Simulation summary

- SiO2 over Si3N4, N atom (bonded to 1 N at 1.49 Å, 2 Si at 1.81 to 1.88 Å and 1 Al at 1.97 Å; bonded to the added Al; 2.7 Å into the amorphous Si3N4 from the interface) at a Si dangling bond (backed by three N) with Al in place of the Si (charge +2; 1.4 Å into the amorphous Si3N4 from the interface) in a stack: HSE06 ΔSCF (remark: atoms' shifts narrowly missed their lab check; one small model of the interface; atoms move off their sites) core-level N 1s binding-energy shift (relative to the same atom without the defect) 3.85 eV
- clean monoclinic HfO2(001) slab, N atom (bonded to H and 2 Si; donating an H bond to O) of intact adsorbed SiMe3(NHSiMe3), coverage 0.95 per nm²: r²SCAN ΔSCF on r²SCAN+rVV10 geometries (remark: not checked against measurements; the surface is metastable, as it has a lower form; at best metastable, as a reacted form is lower; a bond of the surface opens) core-level N 1s binding-energy shift (relative to N bonded to H and 2 Si in gaseous SiMe3(NHSiMe3)) -0.26 eV, initial-state part of the N 1s shift (relative to N bonded to H and 2 Si in gaseous SiMe3(NHSiMe3)) 0.93 eV, final-state (screening) part of the N 1s shift (relative to N bonded to H and 2 Si in gaseous SiMe3(NHSiMe3)) -1.19 eV
- clean GaN(10-10) surface, N atom (bonded to 2 C, and to Ga of the surface) of intact adsorbed pyridine, coverage 1.01 per nm²: r²SCAN ΔSCF on r²SCAN+rVV10 geometries (remark: not checked against measurements; less sure, as electrons probably drifted into a level that the hole pulls down) core-level N 1s binding-energy shift (relative to N bonded to 2 C in gaseous pyridine) 0.95 eV, final-state (screening) part of the N 1s shift (relative to N bonded to 2 C in gaseous pyridine) -1.77 eV